First-principles data

r²SCAN predicts that Ag₂₄In₇Si [Pm3̄m, cubic] has a ΔEf of 0.00 eV atom⁻¹.